Calculated properties

| compound | symmetry | case | functional | remark | calculated band gap [eV] |
|---|---|---|---|---|---|
| Fe4 Ti1 Y1 | F-43m | in the unit cell of YHfFe4 | GGA-PBE | doubtful | 0.00 |
| Ag1 Al1 B4 C4 | P2/m | - | GGA-PBE | - | 0.18 |